Calculated properties

## hexagonal strontium oxide (SrO) in P6₃/mmc
r²SCAN results
compression modulus: 92 GPa
expt.: SrO (Fm-3m): bulk modulus = 90.6 GPa (isothermal, powder XRD compression)